Simulation summary

crystal; system; theory; remark; nuclear quadrupole coupling constant C_Q of ⁶⁷Zn [MHz]
am-InGaZnO4; "Zn atom (bonded to 4 O; to 5 O without the defect; 2.42 Å from the defect) at an O vacancy (charge 0; the missing O was bonded to 1 In, 1 Ga and 1 Zn; nearest metals Ga at 1.8 Å, In at 2.1 Å, Zn at 2.4 Å, Ga at 2.8 Å and Ga at 3.2 Å)"; HSE06 on r²SCAN geometries; "such values missed their lab check; a learned potential made the glass; it may ionize in a larger cell"; 41.3